Crystal, Symmetry, Functional, Remark, Result
HfNb2TiO8, Imm2, MACE-MPA-0 (machine-learned potential), -, isotropic shear modulus μ (Hill approximation) 70.67 GPa; Young's modulus (Voigt–Reuss–Hill average) 189.0 GPa; Hill-averaged Poisson ratio 0.337; longitudinal acoustic velocity (polycrystalline average) 6.813 km s⁻¹; S-wave velocity of the polycrystalline material 3.376 km s⁻¹; elastic Debye temperature θD 492.0 K
Cu4Zr2Te5S, Cm, PET-OMAD-S (machine-learned potential), -, isotropic shear modulus μ (Hill approximation) 23.53 GPa; Young's modulus (Voigt–Reuss–Hill average) 60.24 GPa; maximum zone-centre vibrational frequency of the computational cell 308.8 cm^-1; formation energy referenced to the C2/m phases of Cu2ZrTe3 and Cu2ZrS3 -3.165 meV/atom; Hill-averaged Poisson ratio 0.280; longitudinal acoustic velocity (polycrystalline average) 3.428 km s⁻¹
Sc6Ir5, Immm, MACE-MPA-0 (machine-learned potential), -, isotropic shear modulus μ (Hill approximation) 59.16 GPa; Young's modulus (Voigt–Reuss–Hill average) 155.6 GPa; Hill-averaged Poisson ratio 0.315; longitudinal acoustic velocity (polycrystalline average) 4.623 km s⁻¹; S-wave velocity of the polycrystalline material 2.402 km s⁻¹; elastic Debye temperature θD 304.7 K
LaAlPbGe, P3m1, SevenNet-0 (machine-learned potential), -, isotropic shear modulus μ (Hill approximation) 5.99 GPa; Young's modulus (Voigt–Reuss–Hill average) 17.25 GPa; maximum zone-centre vibrational frequency of the computational cell 231.1 cm^-1; formation energy referenced to the P-3m1 phases of LaAlGe2 and LaAlPb2 74.43 meV/atom; Hill-averaged Poisson ratio 0.440; longitudinal acoustic velocity (polycrystalline average) 2.878 km s⁻¹
Pt3S2Se2Te2, C2/m, PET-MAD-S 1.6 (machine-learned potential), doubtful: it relaxed to a cell whose proportions differ from the given one's by over 8%, isotropic shear modulus μ (Hill approximation) 18.49 GPa; Young's modulus (Voigt–Reuss–Hill average) 45.94 GPa; Hill-averaged Poisson ratio 0.242; longitudinal acoustic velocity (polycrystalline average) 2.572 km s⁻¹; S-wave velocity of the polycrystalline material 1.500 km s⁻¹; elastic Debye temperature θD 172.1 K
Y2C3N6, C2/m, DFT-PBEsol, -, isotropic shear modulus μ (Hill approximation) 45.37 GPa; Young's modulus (Voigt–Reuss–Hill average) 119.5 GPa; Hill-averaged Poisson ratio 0.317
Ti2Au2AlTl, P-4m2, PET-OMat-S+D3(BJ) (machine-learned potential), -, isotropic shear modulus μ (Hill approximation) 47.46 GPa; Young's modulus (Voigt–Reuss–Hill average) 125.3 GPa; formation energy referenced to the F-43m phases of TiAuAl and TiAuTl -4.557 meV/atom; Hill-averaged Poisson ratio 0.321; longitudinal acoustic velocity (polycrystalline average) 4.201 km s⁻¹; S-wave velocity of the polycrystalline material 2.159 km s⁻¹
HfPd5Cu2, I4/mmm, PET-OMat-S (machine-learned potential), -, isotropic shear modulus μ (Hill approximation) 62.48 GPa; Young's modulus (Voigt–Reuss–Hill average) 166.1 GPa; elastic modulus C11 241.8 GPa; elastic modulus C12 102.1 GPa; elastic modulus C13 145.8 GPa; elastic modulus C33 187.8 GPa
NiPd3Pt4Sn4, Cm, PET-OMat-S (machine-learned potential), -, isotropic shear modulus μ (Hill approximation) 38.45 GPa; Young's modulus (Voigt–Reuss–Hill average) 104.8 GPa; maximum zone-centre vibrational frequency of the computational cell 200.5 cm^-1; Hill-averaged Poisson ratio 0.362; longitudinal acoustic velocity (polycrystalline average) 3.715 km s⁻¹; S-wave velocity of the polycrystalline material 1.727 km s⁻¹
Fr4CuBr3, Cmmm, DFT-PBEsol, -, isotropic shear modulus μ (Hill approximation) 4.92 GPa; Young's modulus (Voigt–Reuss–Hill average) 12.82 GPa; Hill-averaged Poisson ratio 0.302; longitudinal acoustic velocity (polycrystalline average) 1.850 km s⁻¹; S-wave velocity of the polycrystalline material 0.985 km s⁻¹; elastic Debye temperature θD 89.59 K
Ba3CaMg4P4H4, I4mm, PET-OMat-S (machine-learned potential), -, isotropic shear modulus μ (Hill approximation) 23.23 GPa; Young's modulus (Voigt–Reuss–Hill average) 58.05 GPa; maximum zone-centre vibrational frequency of the computational cell 925.8 cm^-1; formation energy referenced to the P4/nmm phases of BaMgPH and CaMgPH 8.491 meV/atom; Hill-averaged Poisson ratio 0.249; longitudinal acoustic velocity (polycrystalline average) 4.594 km s⁻¹
Nb2CuAl3, P63/mmc, PET-OMat-S (machine-learned potential), -, isotropic shear modulus μ (Hill approximation) 99.04 GPa; Young's modulus (Voigt–Reuss–Hill average) 241.0 GPa; elastic modulus C11 277.2 GPa; elastic modulus C12 65.05 GPa; elastic modulus C13 76.30 GPa; elastic modulus C33 287.4 GPa